First-principles data

crystal, symmetry, case, method, surface energy [J/m2]
GaVO4, C2/m, "(001) surface, 6.2 Å film", HSE, 0.26